Calculated properties

Crystal	Symmetry	Case	Functional	Remark	Result
rhombohedral K5AuAs2	R-3m, rhombohedral	-	r2SCAN	-	bulk modulus 21 GPa
orthorhombic LaRu2Si	Cmcm, orthorhombic	at 8 GPa	optPBE-vdW	-	volume 18.4 Å³/atom
monoclinic Mg3Hg3Se5Te	C2/m, monoclinic	-	MACE-MPA-0 (machine-learned potential)	-	lowest optical phonon at the zone centre (negative if imaginary) 28.30 cm⁻¹
rhombohedral Cd2Hg5S4Se3	R3m, rhombohedral	-	Stillinger-Weber (force field)	-	bulk modulus 60 GPa
orthorhombic MgPt2Si2	Cmcm, orthorhombic	-	MACE-MPA-0 (machine-learned potential)	-	formation energy -0.69 eV/atom
trigonal IrGe4	P3121, trigonal	-1.5% equibiaxial strain in (0001)	r2SCAN	-	computed band gap 0.00 eV
rhombohedral Al2AsSb	R3m, rhombohedral	-	PBEsol	without LO-TO splitting	highest zone-center phonon frequency 362 cm-1
tetragonal MgLaAgSn2	I-4m2, tetragonal	-	r2SCAN	-	volume 25.5 Å³/atom